{"compound": "Mg2Si3GeO10", "space_group": "P-1", "method": "DD-r²SCANH", "calculated direct band gap [eV]": 8.694}